DFT results

We ran PBEsol on Mg₂Cd₂SSeTe₂ (Pmm2) (remark: doubtful: it includes the strain energy of another functional's geometry) and found that its ΔEf is -0.75 eV/atom.
When WMo₃S₈ (P6̄m2) is calculated with PET-OMAD-S (machine-learned potential) (remark: doubtful: it includes the strain energy of another functional's geometry), the ΔEf is -0.96 eV/atom.
We ran PET-MAD-S 1.6+D3(BJ) (machine-learned potential) on Al₈Se₇S (P3m1) and found that its ΔEf is -0.84 eV/atom.
When InSc3O6 (R-3) is calculated with MACE-MPA-0 (machine-learned potential), the ΔEf is -3.17 eV/atom.
When GaAlAsBi (Pmm2) is calculated with r²SCAN, the ΔEf is -0.22 eV/atom.
We ran MACE-MPA-0 (machine-learned potential) on MgAl (P6̄m2) and found that its ΔEf is 0.04 eV/atom.
We ran MACE-MPA-0 (machine-learned potential) on ZrGeO₄ (P2/c) and found that its ΔEf is -2.56 eV/atom.
When Si3Ge5 (Pm) is calculated with MS2, the ΔEf is 0.03 eV/atom.
When GaBNP (P-6m2) is calculated with r2SCAN+D3(BJ), the ΔEf is -0.10 eV/atom.
We ran PBE on Pb₃ZrTi₂O₉ (P4/mmm) and found that its ΔEf is -2.31 eV/atom.
When AgIn (Pm3̄m) is calculated with PBEsol, the ΔEf is 0.03 eV/atom.
We ran revPBE on AgCu3Ni2Sn2 (R3m) (remark: doubtful: it includes the strain energy of another functional's geometry) and found that its ΔEf is 0.09 eV/atom.
When B₂NP (Cm) is calculated with PBE+D3, the ΔEf is -0.52 eV/atom.
When TiTaNi₂Al₄ (Pmm2) is calculated with SevenNet-0 (machine-learned potential) (remark: doubtful: it relaxed to a cell whose proportions differ from the given one's by over 8%), the ΔEf is -0.41 eV/atom.
When PbBi₂ZrO₆ (R3) (R3 site ordering, fraction of unlike pairs = 80%) is calculated with LDA, the ΔEf is -2.11 eV/atom.
We ran PBEsol on TiNb₅N₆ (Cmmm) (remark: doubtful: it includes the strain energy of another functional's geometry) and found that its ΔEf is -1.31 eV/atom.
When SnCd₃Se₂Te₂ (Pm) is calculated with LDA (remark: doubtful), the ΔEf is -0.33 eV/atom.
We ran PBE on TiSi4C5 (R3m) and found that its ΔEf is -0.20 eV/atom.
When Sb₂POI (P4/nmm) is calculated with r²SCAN (remark: doubtful: it includes the strain energy of another functional's geometry), the ΔEf is -0.49 eV/atom.
When TaVRe2 (P2/m) is calculated with PBE, the ΔEf is -0.20 eV/atom.
We ran AM05 on YZnSn (Ima2) and found that its ΔEf is -0.49 eV/atom.
We ran PET-MAD-S 1.6 (machine-learned potential) on VTiSi₂ (Cmmm) and found that its ΔEf is -0.40 eV/atom.
When ZrTaSi2 (Pmmm) is calculated with PBEsol, the ΔEf is -0.44 eV/atom.
When Al2AsSb (P3m1) is calculated with PET-OMat-S+D3(BJ) (machine-learned potential), the ΔEf is -0.20 eV/atom.
When InBi (Pm3̄m) is calculated with r²SCAN, the ΔEf is 0.11 eV/atom.
When MgCd₂CuO₄ (P3m1) is calculated with r²SCAN (remark: doubtful: it includes the strain energy of another functional's geometry), the ΔEf is -1.35 eV/atom.
When Hg₂AsCl (P3m1) is calculated with PBE, the ΔEf is -0.17 eV/atom.
When GaAlO₃ (R3m) is calculated with PBE+D3(BJ), the ΔEf is -2.34 eV/atom.
We ran LDA on MoPt₂Si₃ (Pmc2₁) (remark: doubtful: it includes the strain energy of another functional's geometry) and found that its ΔEf is -0.70 eV/atom.
When LaTiO3 (P3m1) is calculated with PBEsol, the ΔEf is -2.98 eV/atom.
When Ag₃In (P6̄m2) is calculated with PBEsol, the ΔEf is 0.03 eV/atom.
When Ge₃Cl₈ (P2₁/c) is calculated with rSCAN (remark: doubtful: it includes the strain energy of another functional's geometry), the ΔEf is -0.83 eV/atom.